Calculated properties

According to DFT-PBEsol, a P interstitial (P_i) in monoclinic gallium(III) oxide (charge state +5) (remark: rough, as a distortion around the defect is nearly unstable) has a spring constant for stretching between phosphorus and the closest oxygen atom of 30.5 eV/Å² and a radial force constant kr between P and each of the 2nd to 4th closest neighbouring O atoms of 26.2 eV/Å².